First-principles data

| crystal | symmetry | theory | result |
|---|---|---|---|
| Ba2SrPd4Bi3 | P-4m2, no. 115 | r2SCAN+rVV10 | occupation n_6p per Bi atom 3.9; EF-referenced center of mass of the occupied Bi 6p partial DOS -2.70 eV |
| Cu2(CH4N2S)(CN)2 | P21 | r2SCAN | occupation n_3d per Cu atom 9.7; VBM-referenced center of mass of the occupied Cu 3d partial DOS -1.53 eV; occupation n_2p per C atom 2.4; VBM-referenced center of mass of the occupied C 2p partial DOS -5.13 eV; occupation n_2p per N atom 3.9; VBM-referenced center of mass of the occupied N 2p partial DOS -5.89 eV |